Simulation summary

At the GGA-PBEsol level, Na2Bi2O2SSe (space group P4mm) (+1.5% uniaxial strain along [001]) shows an energy difference ΔE with respect to the unstrained lattice of 0.953 meV per atom and a tension-positive uniaxial stress of 1.092 GPa. According to r²SCAN, tetragonal NaCuHgSnSe4 (space group I-4) (biaxially strained by -1.2% in the (110) plane) has an energy difference ΔE with respect to the unstrained lattice of 1.899 meV per atom and an avg. in-plane stress (+ = tension) of -0.922 GPa. According to GGA-PBEsol, tetragonal Al5As4Sb (space group I-4m2) (uniaxial [001] strain of +1%, laterally clamped) has an energy difference ΔE with respect to the unstrained lattice of 0.702 meV per atom and a tension-positive uniaxial stress of 0.989 GPa. According to r²SCAN, monoclinic In2GaAlP4 (space group Cm) ((100) plane strained biaxially by -3.6%, remaining dimensions unchanged) has an energy difference ΔE with respect to the unstrained lattice of 37.64 meV per atom and an avg. in-plane stress (+ = tension) of -7.851 GPa. According to r²SCAN, monoclinic Sn2Ge2S3Se (space group Cm) ((001) plane strained biaxially by +2%, remaining dimensions unchanged) (remark: doubtful: it relaxed to a cell whose proportions differ from the given one's by over 8%) has an energy difference ΔE with respect to the unstrained lattice of 4.855 meV per atom and an avg. in-plane stress (+ = tension) of 1.515 GPa. At the GGA-PBEsol level, chalcostibite copper antimony disulfide (biaxially strained by -1.6% in the (001) plane) shows an energy difference ΔE with respect to the unstrained lattice of 3.549 meV per atom and an avg. in-plane stress (+ = tension) of -1.815 GPa. At the SCAN+rVV10 level, tetragonal Rb2SeCl4IBr (space group I4mm) (biaxially strained by +2.4% in the (110) plane) shows an energy difference ΔE with respect to the unstrained lattice of 2.136 meV per atom and an avg. in-plane stress (+ = tension) of 0.567 GPa. At the GGA-PBEsol level, orthorhombic AlB4N5 (space group Imm2) ((001) plane strained biaxially by +2%, remaining dimensions unchanged) shows an energy difference ΔE with respect to the unstrained lattice of 12.42 meV per atom and an avg. in-plane stress (+ = tension) of 14.72 GPa. At the SCAN+rVV10 level, SbS2 (space group C2/m) (+1% biaxial strain in the (001) plane, other dimensions held) shows an energy difference ΔE with respect to the unstrained lattice of 1.325 meV per atom and an avg. in-plane stress (+ = tension) of 1.008 GPa. According to AM05, zinc blende cadmium selenide (space group F-43m) (biaxially strained by -1% in the (110) plane) has an energy difference ΔE with respect to the unstrained lattice of 1.321 meV per atom and an avg. in-plane stress (+ = tension) of -0.731 GPa. According to rVV10, CdI2-type silicon disulfide (+0.5% axial strain in the [11-20] direction) has an energy difference ΔE with respect to the unstrained lattice of 0.250 meV per atom and a tension-positive uniaxial stress of 0.851 GPa. At the PET-MAD-S 1.6 (machine-learned potential) level, orthorhombic HZO (HfZrO4) (space group Cmmm) (biaxially strained by +0.5% in the (100) plane) shows an energy difference ΔE with respect to the unstrained lattice of 1.068 meV per atom and an avg. in-plane stress (+ = tension) of 2.704 GPa. At the PET-OMat-S+D3(BJ) (machine-learned potential) level, monoclinic YScAl2N4 (space group C2/m) (biaxially strained by +1.5% in the (001) plane) shows an energy difference ΔE with respect to the unstrained lattice of 4.374 meV per atom and an avg. in-plane stress (+ = tension) of 4.441 GPa. According to SG4, RbTaF6 (space group Fm-3m) (+2% uniaxial strain along [001]) has an energy difference ΔE with respect to the unstrained lattice of 0.315 meV per atom and a tension-positive uniaxial stress of 0.483 GPa. At the r²SCAN level, rhombohedral Cd4SSeTe2 (space group R3m) (biaxially strained by +0.5% in the (0001) plane) shows an energy difference ΔE with respect to the unstrained lattice of 0.377 meV per atom and an avg. in-plane stress (+ = tension) of 0.389 GPa. At the MEAM (force field) level, cubic niobium (Nb) (space group Im-3m) (-0.75% axial strain in the [001] direction) shows an energy difference ΔE with respect to the unstrained lattice of 0.460 meV per atom and a tension-positive uniaxial stress of -1.087 GPa. At the r²SCAN level, tetragonal yttrium niobate (+1.5% axial strain in the [001] direction) shows an energy difference ΔE with respect to the unstrained lattice of 1.609 meV per atom and a tension-positive uniaxial stress of 2.755 GPa. At the BEEF-vdW level, wurtzite boron arsenide (space group P63mc) ((10-10) plane strained biaxially by +1%, remaining dimensions unchanged) shows an energy difference ΔE with respect to the unstrained lattice of 2.955 meV per atom and an avg. in-plane stress (+ = tension) of 3.358 GPa. According to r2SCAN+SOC, monoclinic wolframite scandium niobate (uniaxial [001] strain of +2%, laterally clamped) has an energy difference ΔE with respect to the unstrained lattice of 4.388 meV per atom and a tension-positive uniaxial stress of 5.988 GPa. At the GGA-PBEsol level, orthorhombic LaGeN2F (space group Cmcm) (-0.8% axial strain in the [100] direction) shows an energy difference ΔE with respect to the unstrained lattice of 0.356 meV per atom and a tension-positive uniaxial stress of -0.932 GPa. At the PET-OMAD-S (machine-learned potential) level, TaRh2 (space group Cmmm) (+1.6% biaxial strain in the (001) plane, other dimensions held) shows an energy difference ΔE with respect to the unstrained lattice of 12.68 meV per atom and an avg. in-plane stress (+ = tension) of 8.380 GPa. According to PET-OMat-S (machine-learned potential), Fe2CoIr6 (space group P-31m) (+4.5% biaxial strain in the (0001) plane) has an energy difference ΔE with respect to the unstrained lattice of 90.27 meV per atom and an avg. in-plane stress (+ = tension) of 21.48 GPa. According to r2SCAN+D4, SrCu2O2 (space group I41/amd) (-1.6% uniaxial strain along [110]) has an energy difference ΔE with respect to the unstrained lattice of 0.715 meV per atom and a tension-positive uniaxial stress of -0.997 GPa. At the r²SCAN level, hexagonal MgZnO2 (space group P-6m2) (uniaxial [1-100] strain of +2.4%, laterally clamped) shows an energy difference ΔE with respect to the unstrained lattice of 3.770 meV per atom and a tension-positive uniaxial stress of 4.706 GPa. According to LDA, zinc blende ZnS (biaxially strained by -0.5% in the (111) plane) has an energy difference ΔE with respect to the unstrained lattice of 0.487 meV per atom and an avg. in-plane stress (+ = tension) of -0.820 GPa. At the PET-MAD-S 1.6 (machine-learned potential) level, La2Rh2Ag (space group P2/m) (+2.4% biaxial strain in the (001) plane) shows an energy difference ΔE with respect to the unstrained lattice of 10.70 meV per atom and an avg. in-plane stress (+ = tension) of 2.925 GPa. At the PET-OMat-S (machine-learned potential) level, orthorhombic NiCuAl (space group Cmcm) (biaxially strained by -1.2% in the (010) plane) shows an energy difference ΔE with respect to the unstrained lattice of 3.154 meV per atom and an avg. in-plane stress (+ = tension) of -3.583 GPa. At the SevenNet-l3i5 (machine-learned potential) level, MgZnSe2 (space group R3m) (-1.2% biaxial strain in the (0001) plane) shows an energy difference ΔE with respect to the unstrained lattice of 1.968 meV per atom and an avg. in-plane stress (+ = tension) of -1.045 GPa. At the r2SCAN+SOC level, monoclinic Ta3Nb3As3Sb2P (space group C2) (biaxially strained by -1.5% in the (001) plane) shows an energy difference ΔE with respect to the unstrained lattice of 10.09 meV per atom and an avg. in-plane stress (+ = tension) of -6.024 GPa. According to SevenNet-l3i5 (machine-learned potential), Ca4N2ClI (space group R-3m) (+2.4% biaxial strain in the (11-20) plane, other dimensions held) has an energy difference ΔE with respect to the unstrained lattice of 9.214 meV per atom and an avg. in-plane stress (+ = tension) of 2.715 GPa. According to r²SCAN, Zr2N2O (space group I4/mmm) (-0.8% biaxial strain in the (001) plane) has an energy difference ΔE with respect to the unstrained lattice of 1.634 meV per atom and an avg. in-plane stress (+ = tension) of -1.692 GPa. According to PET-OMAD-S (machine-learned potential), monoclinic NaYAs2O7 (space group C2) (+1% axial strain in the [100] direction) has an energy difference ΔE with respect to the unstrained lattice of 0.313 meV per atom and a tension-positive uniaxial stress of 0.703 GPa.